Simulation summary

Calculations on rhombohedral Zr2Co3Ge [R-3m] with r2SCAN yield an occupation n_4d per Zr atom of 3.2, a centre of gravity of the occupied Zr 4d states with respect to the Fermi energy of -2.38 eV, an occupation n_3d per Co atom of 7.9, a centre of gravity of the occupied Co 3d states with respect to the Fermi energy of -1.76 eV, an occupation n_4s per Ge atom of 1.3 and a centre of gravity of the occupied Ge 4s states with respect to the Fermi energy of -9.87 eV.
With r2SCAN+U, we obtain for orthorhombic Eu3Mn2AmO8 [Amm2] an occupation n_6d per Am atom of 1.1, a centre of gravity of the occupied Am 6d states with respect to the Fermi energy of -4.32 eV, an occupation n_5f per Am atom of 6.4, a centre of gravity of the occupied Am 5f states with respect to the Fermi energy of -0.65 eV, an occupation n_2p per O atom of 4.9 and a centre of gravity of the occupied O 2p states with respect to the Fermi energy of -4.07 eV.
Calculations on orthorhombic Y4Cu3Zn [Pmmm] with r2SCAN yield an occupation n_4d per Y atom of 2.3, a centre of gravity of the occupied Y 4d states with respect to the Fermi energy of -1.94 eV, an occupation n_3d per Cu atom of 9.7, a centre of gravity of the occupied Cu 3d states with respect to the Fermi energy of -3.14 eV, an occupation n_3d per Zn atom of 9.9 and a centre of gravity of the occupied Zn 3d states with respect to the Fermi energy of -7.31 eV.
Calculations on Ca2Co2SiC [Immm] with r2SCAN yield an occupation n_3d per Co atom of 8.0, a centre of gravity of the occupied Co 3d states with respect to the Fermi energy of -1.81 eV, an occupation n_3p per Si atom of 3.4, a centre of gravity of the occupied Si 3p states with respect to the Fermi energy of -2.99 eV, an occupation n_2p per C atom of 3.6 and a centre of gravity of the occupied C 2p states with respect to the Fermi energy of -3.36 eV.
With r2SCAN, we obtain for Ra2InO3F [P4/nmm] an occupation n_5s per In atom of 0.6, a centre of gravity of the occupied In 5s states with respect to the top of the valence band of -4.96 eV, an occupation n_5p per In atom of 0.8, a centre of gravity of the occupied In 5p states with respect to the top of the valence band of -3.04 eV, an occupation n_2p per O atom of 5.2 and a centre of gravity of the occupied O 2p states with respect to the top of the valence band of -1.40 eV.
Calculations on Ruddlesden–Popper La2Ag2Ti3O10 with r2SCAN yield an occupation n_3d per Ti atom of 2.0, a centre of gravity of the occupied Ti 3d states with respect to the top of the valence band of -3.53 eV, an occupation n_2p per O atom of 4.9 and a centre of gravity of the occupied O 2p states with respect to the top of the valence band of -2.57 eV.
With r2SCAN, we obtain for La2Rh4SbAs3 [P-4m2] an occupation n_5s per Sb atom of 1.5, a centre of gravity of the occupied Sb 5s states with respect to the Fermi energy of -10.19 eV, an occupation n_5p per Sb atom of 3.1, a centre of gravity of the occupied Sb 5p states with respect to the Fermi energy of -4.12 eV, an occupation n_4s per As atom of 1.6 and a centre of gravity of the occupied As 4s states with respect to the Fermi energy of -11.84 eV.
With r2SCAN, we obtain for RbPtPb2 [Cmcm] an occupation n_6p per Pb atom of 2.5 and a centre of gravity of the occupied Pb 6p states with respect to the Fermi energy of -2.36 eV.